## tetragonal Ni-Cu-Be compound NiCu<sub>3</sub>Be<sub>4</sub> [I4/mmm, No. 139]
r²SCAN, for the best-conducting or the mean polarisation results
remark: above a zero of ε1 at 3.80 eV that is too damped to count
energy of the lowest plasmon for the best-conducting or the mean polarisation: 17.36 eV

## 4H-GaN [P6<sub>3</sub>mc, No. 186]
HSE06 results
volume: 11.4 Å³/atom